First-principles data

SnGeSi4O12 (C2), -1.6% biaxial strain in the (001) plane | GGA-PBEsol | conduction-band effective mass 0.73 m_e
HfSnTe4 (I-4), +1.2% biaxial strain in the (001) plane | GGA-PBEsol (remark: doubtful: the gap is so narrow that the bands may be inverted) | conduction-band effective mass 0.65 m_e